Calculated properties

A neutral Co vacancy in Sc2Co6B (space group Fm-3m) (36-atom cell) was studied in BEEF-vdW (remark: doubtful), where its spin polarization near the Fermi level equals -47.65 % and its M_tot per cell equals 15.9 Bohr magnetons.
Within DFT-PBEsol, Pd substituting for Fe in Co2FeSi (space group Fm-3m) (1 in 8) is found to have a spin polarization near the Fermi level of -56.23 % and a largest atomic spin magnetic moment of 2.791 Bohr magnetons.
Ta substituting for Mg in MgV2O4 (space group I41/amd) (1 in 4) was studied in optB88-vdW (remark: not the ground state), where its spin polarization near the Fermi level equals 70.07 %, its M_tot per cell equals 18.12 Bohr magnetons and its largest atomic spin magnetic moment equals 2.081 Bohr magnetons.
Within DFT-r2SCAN, the (100) surface of Ni4Cu3Zn (space group I4/mmm) (4.0 Å film) is found to have a spin polarization near the Fermi level of -59.03 % and a largest atomic spin magnetic moment of 0.583 Bohr magnetons.
A (010) surface slab of Ti2Nb2In (roughly 11 angstroms thick, using the ordered phase's crystallographic axes, outermost indium atoms replaced by gallium) was studied in DFT-HSE06, where its spin polarization near the Fermi level equals 10.32 % and its largest atomic spin magnetic moment equals 1.351 Bohr magnetons.
tetragonal TaMnPt2(1 0 0) surface (space group I4/mmm) (3.9 Å thick) was studied in HSE03, where its spin polarization near the Fermi level equals 1.88 % and its largest atomic spin magnetic moment equals 4.553 Bohr magnetons.
Within DFT-PBEsol, tetragonal CeIr2Ge2 (space group P4/nmm) is found to have a spin polarization near the Fermi level of 31.37 % and a largest atomic spin magnetic moment of 0.419 Bohr magnetons.
Within DFT-r2SCAN, cubic MnCo2Sn (space group Fm-3m) (remark: doubtful: the average over energy may be far from the value at the Fermi level itself, and can even change the other way) is found to have a spin polarization near the Fermi level of -1.81 %.
rhombohedral CoNiCu6(11-20) surface (space group R3m) (6.2 Å thick) was studied in DFT-r2SCAN (remark: doubtful), where its spin polarization near the Fermi level equals -39.48 %.
Y2Co4Si3P (space group P4mm) was studied in DFT-PBEsol (remark: doubtful: the average over energy may be far from the value at the Fermi level itself, and can even change the other way), where its spin polarization near the Fermi level equals 6.32 %.
Within DFT-HSE06, Sr at the Eu position in monoclinic EuLaI4 (space group C2/c) (1/4 substitution) is found to have a spin polarization near the Fermi level of 14.75 %, a M_tot per cell of 21.63 Bohr magnetons and a largest atomic spin magnetic moment of 6.995 Bohr magnetons.
S substituting for F in Rb2NaTiF6 (space group Fm-3m) (1 in 24) was studied in DFT-r2SCAN (remark: doubtful), where its spin polarization near the Fermi level equals 41.77 %.
The (010) surface of CrCo5 (space group Cm) (7.4 Å film) was studied in DFT-PBEsol (remark: doubtful: the cells may be in different spin or electronic states, so their differences needn't come from the stated change), where its spin polarization near the Fermi level equals -42.82 % and its largest atomic spin magnetic moment equals 2.781 Bohr magnetons.
A neutral V vacancy (4-fold site) in V3Mn2Al2 (space group R-3m) (28-atom cell) was studied in MGGAC (remark: doubtful: the cells may be in different spin or electronic states, so their differences needn't come from the stated change), where its spin polarization near the Fermi level equals 3.27 % and its M_tot per cell equals 12.16 Bohr magnetons.
tetragonal ScFeAl2(1 1 0) surface (space group P4/mmm) (6.2 Å thick) was studied in rMS-RPBEl (remark: doubtful), where its spin polarization near the Fermi level equals -5.61 %.
Within DFT-PBEsol, the (100) surface of Fe4Pt4Ni (space group I4/mmm) (4.0 Å film) (remark: doubtful) is found to have a spin polarization near the Fermi level of -57.23 %.
Within MS1, orthorhombic Mg4MnNi7 (space group C2221) (middle dopant pair) (remark: doubtful) is found to have a spin polarization near the Fermi level of 4.17 % and a M_tot per cell of 8.106 Bohr magnetons.
orthorhombic FeAl(0 0 1) surface (space group Imma) (16.3 Å thick) was studied in MS-PBEl, where its spin polarization near the Fermi level equals -30.23 % and its largest atomic spin magnetic moment equals 2.464 Bohr magnetons.
Within r2SCAN+rVV10, a neutral O vacancy (next to 1 V) in VRuMo2O10 (space group P4) (28-atom cell) (remark: doubtful) is found to have a spin polarization near the Fermi level of 46.14 % and a M_tot per cell of 3.917 Bohr magnetons.
Sb at the Si position in hexagonal Mn5Si3 (space group P63/mcm) (x_Sb = 16.7%) was studied in DFT-HSE06, where its spin polarization near the Fermi level equals -23.54 % and its largest atomic spin magnetic moment equals 4.143 Bohr magnetons.
Within r2SCAN+rVV10, Mn at the Fe position (site 2 of 3) in orthorhombic Fe3Pt4Ni (space group Pmma) (1/12 substitution) is found to have a spin polarization near the Fermi level of -45.90 %, a M_tot per cell of 48.8 Bohr magnetons and a largest atomic spin magnetic moment of 4.000 Bohr magnetons.
Cr at the W position (site 2 of 2) in trigonal NbW2SnS8 (space group P3m1) (1/6 substitution) was studied in r2SCAN+rVV10, where its spin polarization near the Fermi level equals -29.48 % and its largest atomic spin magnetic moment equals 1.744 Bohr magnetons.
Fe substituting for Pd in Pd2In3 (space group P-3m1) (1 in 12) was studied in DFT-PBEsol, where its spin polarization near the Fermi level equals -12.21 %, its M_tot per cell equals 1.711 Bohr magnetons and its largest atomic spin magnetic moment equals 1.842 Bohr magnetons.
Within DFT-PBEsol, tetragonal NdNi2P2 (space group I4/mmm) is found to have a spin polarization near the Fermi level of 70.67 % and a largest atomic spin magnetic moment of 3.082 Bohr magnetons.
alpha-Cu3V2O8 was studied in DFT-PBEsol (remark: doubtful: the cells may be in different spin or electronic states, so their differences needn't come from the stated change), where its spin polarization near the Fermi level equals -37.27 %.
tetragonal Ce2NiGa10 (space group I4/mmm) was studied in DFT-r2SCAN (remark: doubtful), where its spin polarization near the Fermi level equals 59.85 %.
Within DFT-HSE06, a neutral Ga interstitial in EuGa4 (space group I4/mmm) (25-atom cell) is found to have a spin polarization near the Fermi level of 11.61 %, a M_tot per cell of 35.23 Bohr magnetons and a largest atomic spin magnetic moment of 6.965 Bohr magnetons.
Within DFT-PBEsol, hexagonal Ni3Fe(0001) surface (space group P63/mmc) (6.0 Å thick) (remark: doubtful) is found to have a spin polarization near the Fermi level of -59.50 %.
Within DFT-r2SCAN, cubic CrN(0 0 1) surface (4.1 Å thick) (remark: not the ground state) is found to have a spin polarization near the Fermi level of 97.34 %.
Within DFT-PBEsol, the (100) surface of ScMn2Al5 (space group I4/mmm) (3.9 Å film) is found to have a spin polarization near the Fermi level of 2.49 % and a largest atomic spin magnetic moment of 3.126 Bohr magnetons.
Within BEEF-vdW, a neutral missing Ni atom (next to 1 Ge and 11 Ni) in tetragonal Ni8Ge (space group I4/mmm) (supercell of 27 atoms) (remark: doubtful: the average over energy may be far from the value at the Fermi level itself, and can even change the other way) is found to have a spin polarization near the Fermi level of -35.41 %.
A (10-10) film of Sr3PdSn3Bi2 (about 14 Å thick (on the ordered crystal's own axes), with Eu for the outermost Sr) was studied in DFT-PBEsol, where its spin polarization near the Fermi level equals 71.82 % and its largest atomic spin magnetic moment equals 6.806 Bohr magnetons.